At the r2SCAN+rVV10 level, TiBr4/C54-TiSi2(001), clean surface (coverage 0.64 per nm², intact) (remark: partly dissociated, with a bond stretched by over 18%; the thin slab distorts; the surface is metastable, as it has a lower form) shows a shortest Ti(ads)–Ti(surf) bond of 3.10 Å, a closest bonding distance of adsorbate Br to surface Ti of 2.58 Å, a closest bonding distance of adsorbate Ti to surface Si of 2.47 Å and a maximum adsorption-induced Br–Ti bond length change of 0.549 Å.

According to rev-vdW-DF2, the Ti(N(CH3)2)2 surface species on the Al-terminated (110) face of Al3Ti has a shortest adsorbate-surface Ti-Ti bond length of 2.60 Å, a shortest interfacial Ti–Al bond, adsorbate Ti to surface Al of 2.83 Å, a shortest interfacial N–Al bond, adsorbate N to surface Al of 2.02 Å, a Ti-N bond length of the adsorbed species of 2.10 Å and a C-N bond length of the adsorbed species of 1.48 Å.

At the rev-vdW-DF2 level, TiH(N(CH3)2)2Cl adsorbed on Al-terminated γ-TiAl(110) shows a shortest adsorbate-surface Ti-Ti bond length of 2.79 Å, a shortest interfacial Ti–Al bond, adsorbate Ti to surface Al of 2.90 Å, a shortest interfacial N–Al bond, adsorbate N to surface Al of 1.98 Å, a shortest interfacial H–Ti bond, adsorbate H to surface Ti of 1.92 Å, a shortest interfacial H–Al bond, adsorbate H to surface Al of 2.00 Å and a r_max(Ti–N), adsorbate-internal bonds of 2.15 Å.

According to rev-vdW-DF2, Ti(cyclo[CCHCHCHCH])Cl3 adsorbed on Si/Ti-terminated Ti5Si3(0001) (remark: a bond is so stretched that an adsorbate may be little more than its pieces; the program warned about an electronic state) has a shortest adsorbate-surface Ti-Ti bond length of 2.69 Å, a shortest interfacial Ti–Si bond, adsorbate Ti to surface Si of 2.70 Å, a shortest interfacial C–Si bond, adsorbate C to surface Si of 2.04 Å, a shortest interfacial C–Ti bond, adsorbate C to surface Ti of 2.24 Å, a shortest interfacial H–Ti bond, adsorbate H to surface Ti of 2.12 Å and a shortest interfacial Cl–Ti bond, adsorbate Cl to surface Ti of 2.42 Å.